Within HSE06 hybrid DFT, KLiTa2O6 (R3) (under biaxial strain of -1.5% in the (0001) plane) is found to have a computed minimum vertical band gap of 4.482 eV.